Formula, Symmetry, System, Theory, Remark, Mean distance from the Sb site to its first shell of neighbours [Å]
HfTi2PdNi3Sb4, Pm, -, DFT-r2SCAN, -, 2.757
C2H4Sb4, Cc, -, HSE06+D3, doubtful: the result may have an error that comes from the set-up or the analysis, 2.443
LiSb3O8, #12, -, DFT-r2SCAN, -, 1.932
GdSbSO2, #8, -, DFT-PBEsol, -, 2.228
In2AlSb3, #8, -, DFT-PBEsol, -, 2.767
C7H3F2Sb, #11, -, r2SCAN+D3(BJ), -, 2.080
K3BSb2, #15, -, DFT-HSE06, -, 2.081
C4H12Sb10S8, P-1, at 2 GPa, HSE06+D3, doubtful: the result may have an error that comes from the set-up or the analysis, 2.348
In4Sb3PS4, Cm, -, DFT-PBEsol, -, 2.912
MgGeIn2Sb2O8, #8, -, DFT-r2SCAN, -, 2.405
Zr4FeNiSb2, Pm, -, DFT-r2SCAN, -, 2.841
Al3B5N5Sb3, #156, -, r2SCAN+rVV10, doubtful: the result may have an error that comes from the set-up or the analysis, 2.776
Ba2BiSbO2Te3, #8, -, DFT-r2SCAN, -, 1.972
C18H10Cl2Sb2, #14, -, HSE06+D3, -, 1.732
Ir2Sb3N, #4, -, DFT-r2SCAN, doubtful: the result may have an error that comes from the set-up or the analysis, 2.645
β-SbO2, C2/c, -, DFT-PBEsol, -, 2.052
ordered Sb2SSe1.5Te0.5, #6, -, rev-vdW-DF2, -, 2.863